DFT results

Compound; Space group; Case; Theory; ΔEf [eV atom⁻¹]
InCrFBrCl; Pmm2; 2 + 2 superlattice; r2SCAN; -1.53